Nb4Bi4PbCaO18 (#8) by hybrid DFT (HSE06) => formation energy -2.15 eV/atom
Na5ICl4 (R-3m) by DFT (r2SCAN) => bulk modulus 25 GPa